Calculated properties

formula, system, theory, magnetic moment within the SiH's atomic spheres (at 100.53 fs) [μB], magnetic moment within the SiH's atomic spheres (at 124.87 fs) [μB], magnetic moment within the SiH's atomic spheres (at 150.03 fs) [μB]
"4H-SiC(0001), with one H on each top Si atom", "recoil ejection of SiH from the surface, kick along the outward normal to the group SiH as a whole, which has 3 Si-C bonds to the surface and whose Si lies 1.49 Å below the highest atom, 0.98 nm² cell at 0 K, one trajectory after a recoil of 13.21 eV", r2SCAN molecular dynamics, 0.28, 0.28, 0.28